Computed values

crystal	system	theory	remark	−kB d ln k_des/d(1/T) of the gaseous product at 250 °C [eV]	log10(k_des/s⁻¹) of the gaseous product at 250 °C
methylated amorphous SiO2 (a model of SiOCH), with 2.8 Si-CH3 and 1.4 OH per nm²	reaction O-H* + PCl3 → O-PCl2* + HCl, 1.45 nm² cell, gas at 10 Pa	transition-state theory on ωB97M-V//r2SCAN+rVV10	not checked against measurements; one patch of a glass that a learned potential made; the slab may have a lower form	0.19	12.2
amorphous Al2O3 with 7.2 OH per 100 Å² of surface	reaction OH* + ethanedithiol → C2H5S2* + H2O (ethanedithiol = 1,2-ethanedithiol), in-plane cell area 1.11 nm², pressure of the gas 10 Pa	transition-state theory on rev-vdW-DF2//r2SCAN+rVV10	not checked against measurements; one patch of a glass that a learned potential made; the slab has a lower form	0.43	12.8